Calculated properties

HSE06 run on In3Ir2Ag in P4/mmm finished: energy of formation = -0.14 eV/atom